| Compound | System | Method | Remark | Result |
|---|---|---|---|---|
| indium gallium oxide (amorphous, 1 In per 2 Ga) | O atom (bonded to 3 Ga; 3.27 Å from the defect) at an O vacancy holding two H (charge +2; as one H on metal and a hydroxyl; the missing O was bonded to 4 Ga; nearest metals Ga at 1.8 Å, Ga at 2.0 Å, Ga at 2.2 Å, Ga at 2.2 Å and Ga at 3.3 Å) | LAK on r2SCAN geometries | such values missed their lab check; a learned potential made the glass | C_Q (e²qQ/h) of ¹⁷O 4.38 MHz |
| trifluoroacetylacetone (enol) adsorbed on bare Ge(100), with buckled dimers (p(2×2)) | molecularly adsorbed at 0.78 per nm² | r2SCAN+rVV10 | - | shortest bond from adsorbate C to surface Ge 2.04 angstrom; shortest bond from adsorbate O to surface Ge 1.87 angstrom; largest change in C-C bond length on adsorption 0.128 angstrom; largest C-O bond length change upon adsorption 0.116 angstrom; largest O-H bond length change upon adsorption -0.063 angstrom |
| M-phase (P21/c) ZrO2 (010) film with 6 layers of metal ions and vacuum on both sides | HCl uptake: 2 per 27 Å² per face | r2SCAN+rVV10 | not checked against measurements | average bond length d of surface Cl atoms with 1 cation neighbor 2.48 angstrom; avg. Bader charge of surface Cl (1-fold cation-coordinated) -0.66 e; ⟨M–Cl⟩ bond length of 2-coordinated surface Cl atoms 2.62 angstrom; mean Bader charge qB of μ_2-Cl at the surface -0.66 e; ⟨M–O⟩ bond length of 3-coordinated surface O atoms 2.12 angstrom; mean Bader charge qB of μ_3-O at the surface -1.30 e |
| t-Hf0.5Zr0.5O2:Tb (P42/nmc) with 12.5% Tb on the cation sublattice and 3.12% charge-compensating V_O on the O sublattice | stress-free, Hf14Zr14Tb4O62 SQS supercell, one configuration | r²SCAN | the same calculation in r2SCAN+rVV10 missed its lab check; the tetragonal cell is distorted, and is tetragonal only on average; nearer to cubic than to tetragonal | one third of the trace of the static dielectric tensor at fixed strain 33.5; ε_min^S (static, smallest principal value) 26.1; intermediate principal static dielectric constant (strain-clamped) 33.5; highest principal component of the static clamped-strain permittivity 40.8 |